Computed values

Calculations on Cs2AgAuBr6 (#139) with HSEsol yield a net spin moment of 0.00 μB per atom.
With r²SCAN+rVV10, we obtain for Hf2I3Br (P21/m) a net spin moment of 0.00 μB per atom.
Calculations on Sr2CoO2Cl2 (#139) with r²SCAN+rVV10 yield a net spin moment of 0.00 μB per atom.
Calculations on NaUOsO6 (P-31c) with r2SCAN yield a net spin moment of 0.00 μB per atom.
Calculations on RaNi2GeP (P4/nmm) with r2SCAN yield a net spin moment of 0.00 μB per atom.
Calculations on Ag3FeCl6 (#146) with r²SCAN+U+rVV10 yield a net spin moment of 0.00 μB per atom.
Calculations on Hf2Ir5Cu (#123) with PBE yield a net spin moment of 0.00 μB per atom.
With r²SCAN+U, we obtain for Cu2FeVO4 (#10) a net spin moment of 0.38 μB per atom.